First-principles data

When monoclinic NiMnO$_2$F$_2$ [P2/c, no. 13] (at 600 kelvin) is calculated with r2SCAN+U, the ω at 50% κ$_{ph}$ accumulation (100 nm grains) is 118 cm^-1 and the ω at 90% κ$_{ph}$ accumulation (100 nm grains) is 289 cm^-1.